Calculated properties

crystal; system; theory; remark; result
reaction MoH* → Mo* + H* on Mo/Si-terminated tetragonal MoSi2(110); -; harmonic transition-state theory on optB88-vdW//rev-vdW-DF2; the same calculation in rev-vdW-DF2 missed its lab check on barriers; "log10 k_fwd (s⁻¹) at 200 °C 9.7; log10 k_fwd (s⁻¹) at 300 °C 10.3; log10 k_fwd (s⁻¹) at 400 °C 10.7; lg(k_rev/s⁻¹) at 300 °C, site-normalised, unit coverages 12.3"
HCOOH* to HCO* + OH* conversion on a chd-precovered Ru(0001) surface (1.9 chd per nm²); 1.59 nm² cell, chd: 1,3-cyclohexadiene; harmonic transition-state theory on optB88-vdW//rev-vdW-DF2; the same calculation in rev-vdW-DF2 missed its lab check on clean surfaces' barriers; "log10 k_fwd (s⁻¹) at 200 °C 9.7; log10 k_fwd (s⁻¹) at 300 °C 10.2; log10 k_fwd (s⁻¹) at 400 °C 10.5"
decomposition of surface-bound RhO(CH₂CHCHCH₂) to surface-bound Rh(CH₂CHCHCH₂) and oxygen adatom on Rh(100); -; harmonic transition-state theory on RPBE//rev-vdW-DF2; -; "log10 k_fwd (s⁻¹) at 200 °C 12.2; log10 k_fwd (s⁻¹) at 300 °C 12.4; log10 k_fwd (s⁻¹) at 400 °C 12.5; lg(k_rev/s⁻¹) at 300 °C, site-normalised, unit coverages 10.2"
surface reaction MoCl₄_ads → MoCl₃_ads + Cl_ads on Mo(110) with 10.7 × 10¹⁴ cm⁻² of preadsorbed CO; A = 1.12 nm²; harmonic transition-state theory on r2SCAN+rVV10//rev-vdW-DF2; "the same calculation in rev-vdW-DF2 missed its lab check on clean surfaces' barriers; it may split as it lands; a ligand has nearly left the adsorbed molecule; the saddle has no imaginary mode on a rigid slab; may be too fast, as any rise to the separated fragments isn't counted"; "log10 k_fwd (s⁻¹) at 200 °C 13.0; log10 k_fwd (s⁻¹) at 300 °C 13.1; log10 k_fwd (s⁻¹) at 400 °C 13.1"
reaction Ti(Cp)* + H* → Ti* + CpH* on Si/Ti-terminated C54-TiSi2(131) (axes a < b < c); -; harmonic transition-state theory on RPBE//rev-vdW-DF2; only an estimate, as no saddle converged; "log10 of the forward rate constant in s⁻¹ at 200 °C, per site at unit coverages -14.5; log10 of the forward rate constant in s⁻¹ at 300 °C, per site at unit coverages -9.6; log10 of the forward rate constant in s⁻¹ at 400 °C, per site at unit coverages -6.2; lg(k_rev/s⁻¹) at 300 °C, site-normalised, unit coverages 6.9"
the reaction SiBrN(CH3)2* → N(CH3)2* + SiBr* on Si-terminated HfSi(210) (axes b < c < a); -; harmonic transition-state theory on rev-vdW-DF2; this method missed its lab check on barriers; "log10 k_fwd (s⁻¹) at 200 °C 4.8; log10 k_fwd (s⁻¹) at 300 °C 6.4; log10 k_fwd (s⁻¹) at 400 °C 7.5; lg(k_rev/s⁻¹) at 300 °C, site-normalised, unit coverages 9.0"
dissociation step *CHCCCHCCO → *CHCCCHC + *CO on the (100) facet of Ir; -; harmonic transition-state theory on r2SCAN+rVV10//rev-vdW-DF2; the same calculation in rev-vdW-DF2 missed its lab check on barriers; "log10 k_fwd (s⁻¹) at 200 °C 8.0; log10 k_fwd (s⁻¹) at 300 °C 9.0; log10 k_fwd (s⁻¹) at 400 °C 9.7; lg(k_rev/s⁻¹) at 300 °C, site-normalised, unit coverages 3.6"
surface reaction acac* → CH₃C(O)CHC(CH₂)O* + H* on NiAl(100), Al termination; acac: acetylacetonate; harmonic transition-state theory on rev-vdW-DF2; this method missed its lab check on barriers; "log10 k_fwd (s⁻¹) at 200 °C 6.4; log10 k_fwd (s⁻¹) at 300 °C 7.5; log10 k_fwd (s⁻¹) at 400 °C 8.4; lg(k_rev/s⁻¹) at 300 °C, site-normalised, unit coverages -0.5"
*SiIOH → *OH + *SiI on the Si-terminated (110) facet of Mo₅Si₃; -; harmonic transition-state theory on RPBE//rev-vdW-DF2; the barrier may be too low, as DFT didn't follow the whole path; "log10 k_fwd (s⁻¹) at 200 °C 2.8; log10 k_fwd (s⁻¹) at 300 °C 4.4; log10 k_fwd (s⁻¹) at 400 °C 5.6; lg(k_rev/s⁻¹) at 300 °C, site-normalised, unit coverages 6.8"
reaction Al(iPr-amd)(CH3)* → Al(iPr-amd)* + CH3* on Al-terminated Ni2Al3(10-11); iPr-amd: N,N'-diisopropylacetamidinate; harmonic transition-state theory on RPBE//rev-vdW-DF2; a much lower path may exist; "log10 k_fwd (s⁻¹) at 200 °C 10.8; log10 k_fwd (s⁻¹) at 300 °C 11.4; log10 k_fwd (s⁻¹) at 400 °C 11.9; lg(k_rev/s⁻¹) at 300 °C, site-normalised, unit coverages 13.1"
cod* + O* → cyclo[CH₂CH₂CHCHCH₂CHCHCH]* + OH* step on a Pt(111) slab; cod: 1,5-cyclooctadiene; harmonic transition-state theory on r2SCAN+rVV10//rev-vdW-DF2; the same calculation in rev-vdW-DF2 missed its lab check on barriers; "log10 of the forward rate constant in s⁻¹ at 200 °C, per site at unit coverages 3.3; log10 of the forward rate constant in s⁻¹ at 300 °C, per site at unit coverages 5.0; log10 of the forward rate constant in s⁻¹ at 400 °C, per site at unit coverages 6.2; lg(k_rev/s⁻¹) at 300 °C, site-normalised, unit coverages 1.8"
reaction CoCp(CO)2* → Co(cyclo[CCHCHCHCH])(CO)2* + H* on Si-terminated CoSi2(111) precovered with 6.1 Co per nm²; A = 1.49 nm²; harmonic transition-state theory on rev-vdW-DF2; "this method missed its lab check on clean surfaces' barriers; an adsorbed state may be short-lived; it may split as it lands; may be too fast, as any rise to the separated fragments isn't counted"; "log10 k_fwd (s⁻¹) at 200 °C 6.0; log10 k_fwd (s⁻¹) at 300 °C 7.2; log10 k_fwd (s⁻¹) at 400 °C 8.0"
*Hf(NH₂)F₃ + *H → *Hf(NH₂)F₂ + *HF on the mixed Hf/N-terminated HfN(100) surface; -; harmonic transition-state theory on RPBE//rev-vdW-DF2; "a lower path, on which other bonds change too, may exist; freeing the products takes more than this barrier; a much lower path may exist; the saddle is mainly another motion than the bond's breaking; a reactant or product has no intact minimum"; "log10 of the forward rate constant in s⁻¹ at 200 °C, per site at unit coverages -17.6; log10 of the forward rate constant in s⁻¹ at 300 °C, per site at unit coverages -12.0; log10 of the forward rate constant in s⁻¹ at 400 °C, per site at unit coverages -8.1"
adsorbed AlH₂(CH₃) splitting into adsorbed AlH₂ and CH₃ on θ-CuAl₂(101) (Al/Cu-terminated); -; harmonic transition-state theory on r2SCAN+rVV10//rev-vdW-DF2; the same calculation in rev-vdW-DF2 missed its lab check on barriers; "log10 k_fwd (s⁻¹) at 200 °C 8.3; log10 k_fwd (s⁻¹) at 300 °C 9.1; log10 k_fwd (s⁻¹) at 400 °C 9.6; lg(k_rev/s⁻¹) at 300 °C, site-normalised, unit coverages 9.8; log10 of the reaction probability per incident gas molecule at 300 °C 0.0"
the reaction PH* → H* + P* on Al/Cu-terminated η2-CuAl(001) (axes b < c < a); -; harmonic transition-state theory on r2SCAN+rVV10//rev-vdW-DF2; the same calculation in rev-vdW-DF2 missed its lab check on barriers; "log10 k_fwd (s⁻¹) at 200 °C 8.4; log10 k_fwd (s⁻¹) at 300 °C 9.2; log10 k_fwd (s⁻¹) at 400 °C 9.8; lg(k_rev/s⁻¹) at 300 °C, site-normalised, unit coverages 4.9"